Simulation summary

At the r²SCAN level, interstitial O at the coincidence interface of Si-terminated NiSi2(111) with O-terminated α-quartz SiO2(0001) (preferred site, area per solute 0.88 nm², surface cell ratio 7:4, relative rotation 19.1°, residual SiO2 strain 2.4% / 2.4%) (remark: an idealized interface, with no sites tried inside the SiO2; the partner has distorted) shows a shortest O-Si distance from the solute of 1.65 Å, a Bader charge of the O solute of -1.68 e and a Voronoi volume of the O solute of 15.6 Å³.